Calculated properties

When Ge incorporated on the As sublattice (Ge$_\text{As}$) (next to 6 Ca and 3 Hg) in As$_{2}$Ca$_{3}$Hg$_{3}$P [P3] (site fraction 1/6) is calculated with GGA-PBE, the substitutional energy is 0.50 eV.
We ran r²SCAN on Pt incorporated on the Ni sublattice (Pt$_\text{Ni}$) in CoNiPdSi$_{6}$ [P3m1] (site fraction 1/4) and found that its substitutional energy is -0.22 eV.
We ran LDA on C incorporated on the Ge sublattice (C$_\text{Ge}$) (site 4 of 6) in Ge$_{6}$STe$_{5}$ [P1] (site fraction 1/12) and found that its substitutional energy is 4.74 eV.
We ran PET-MAD-S 1.6 (machine-learned potential) on Ga incorporated on the Si sublattice (Ga$_\text{Si}$) (next to 4 Si) in Si$_{7}$Sn [P$\bar{4}$3m] (site fraction 1/28) and found that its substitutional energy is 0.03 eV.
When Ag substituting for Sn in SnGe2O6 [C2] (1 in 4) is calculated with GGA-PBEsol, the substitutional energy is 7.29 eV.
When Sn incorporated on the Al sublattice (Sn$_\text{Al}$) in AlAs$_{2}$GaIn$_{2}$P$_{2}$ [Fmm2] (site fraction 1/4) is calculated with GGA-PBEsol (remark: doubtful), the substitutional energy is 1.51 eV.
When N incorporated on the C sublattice (N$_\text{C}$) (next to 3 Si and 1 Ta) in C$_{2}$SiTa [R3m] (site fraction 1/14) is calculated with GGA-PBE, the substitutional energy is -1.01 eV.
We ran PET-OMat-S (machine-learned potential) on vanadium incorporated on the Ti sublattice in titanium disulfide [I4$_{1}$/amd] (site fraction 1/8) and found that its substitutional energy is 1.55 eV.
When W incorporated on the Mo sublattice (W$_\text{Mo}$) in C$_{4}$HfMoSi$_{2}$ [P3m1] (site fraction 1/4) is calculated with GGA-PBEsol (remark: doubtful: it includes the strain energy of another functional's geometry), the substitutional energy is 0.02 eV.
We ran r²SCAN+D4 on K incorporated on the Ba sublattice (K$_\text{Ba}$) in AgBaBi [P6$_{3}$/mmc] (site fraction 1/8) and found that its substitutional energy is 1.67 eV.
We ran PET-MAD-S 1.6 (machine-learned potential) on a substitutional Hf atom (Hf$_\text{Sc}$) in fcc scandium (site fraction 1/27) and found that its substitutional energy is 0.23 eV.
When Sb incorporated on the Si sublattice (Sb$_\text{Si}$) (site 1 of 3) in O$_{8}$Si$_{3}$Sn [Pmmm] (site fraction 1/9) is calculated with MACE-MPA-0 (machine-learned potential), the substitutional energy is 4.98 eV.